Calculated properties

Ag4InF7 (P-1) / DFT-r2SCAN / formation energy -1.68 eV/atom
AgSnAsS4 (Imma) / DFT-r2SCAN / distance to the next valence band 0.00 eV
hexagonal Lu3Mn3Ga2Si (P-62m) / DFT-r2SCAN / magnetic moment 0.00 μB/atom
NaHgGaF6 (P-31c) / DFT-r2SCAN / energy above hull 25 meV/atom / cohesive energy 3.57 eV/atom / density 5.50 g/cm³ / formation energy with spin-orbit coupling -2.492 eV/atom
cubic CaScAgSn (F-43m) / DFT-r2SCAN / volume 23.5 Å³/atom
rhombohedral Zr2V3Co (R-3m) / DFT-r2SCAN / quadrupole coupling size (V) 0.803 MHz / highest NQR line (V) 0.162 MHz / field gradient Vzz (Co) -1.27 ×10²¹ V/m² / field gradient's asymmetry (Co) 0.00 / quadrupole coupling size (Co) 12.9 MHz / highest NQR line (Co) 2.77 MHz
monoclinic Ce2HCl3 (C2/m) / r²SCAN+U / formation energy -2.01 eV/atom
tetragonal Ru2PdZn9 (P4/mmm) / DFT-r2SCAN / interband ε2 (3 eV) 11 / interband ε2 (5 eV) 10